Calculated properties

Task: estimate the GGA-PBE result for orthorhombic lutetium manganite.
Answer: net spin moment 0.00 μB per atom

Q: What does r²SCAN give for CsRbZrF6 (space group P3m1)?
A: The net spin moment is 0.00 μB per atom.